Calculations on cleavage along a (01-12) plane doped with Ca at Al sites in rhombohedral Al2O3 (aluminum oxide) (space group R-3c, no. 167) (corundum-type structure, 2.05 Ca per nm² or 1 per 2 primitive cells of the plane, neutral cell, cut between atomic planes 1.35 Å apart, with O outermost on both sides, with Ca on the relaxed surface after cleaving) with r2SCAN (remark: may depend on the slab's thickness; may be a surface state) yield an ionization potential (IP) of the highest occupied state for the Ca-decorated surface of 4.96 eV. With r2SCAN, we obtain for the (001) surface of SiO2 (space group P41212) (α-cristobalite structure, 20.7 Å slab, cut between atomic planes 0.79 Å apart, with O outermost on both sides, reconstructed in a cell of 4.97 × 9.94 Å) (remark: may depend on the slab's thickness; the slab may have begun to change phase, so it may depend on the thickness; may be a surface state) an E_vac − E_HOMO of 8.44 eV.